Ba3MoO6 (C2/m); DFT-PBEsol; formation energy -2.64 eV/atom
ScAlN2 (P4mm); DFT-PBEsol; formation energy -1.59 eV/atom
In3Zr4 (P6/mmm); DFT-HSE06; formation energy -0.37 eV/atom
Ge4PdPt3Ti4 (P-43m); DFT-HSE06; formation energy -0.97 eV/atom
AlB3PSb3 (R3m); DFT-HSE06; formation energy 0.32 eV/atom
ZrRhCuSi2 (I-4m2); DFT (LDA) (remark: doubtful: it includes the strain energy of another functional's geometry); formation energy -0.80 eV/atom
Cd3Co2FeRh3Sc3 (Imm2); optB86b-vdW (remark: doubtful: it includes the strain energy of another functional's geometry); formation energy -0.27 eV/atom
pyrophyllite dehydroxylate (Al2O11Si4); rVV10; formation energy -2.95 eV/atom